At the r2SCAN meta-GGA level, Cu3TaTeSe3 (R3m, #160) shows a highest phonon frequency of 282 cm-1, a highest longitudinal phonon frequency at gamma of 282 cm-1, a mean phonon frequency of 146 cm-1, a Debye temperature of the mean phonon frequency of 279 K, a widest phonon gap of 40 cm-1 and a zero point energy of 27.1 meV/atom.
At the r2SCAN meta-GGA level, Ag(AsF6)F (Imma, #74) (remark: without LO-TO splitting) shows a top optical phonon of 749 cm⁻¹.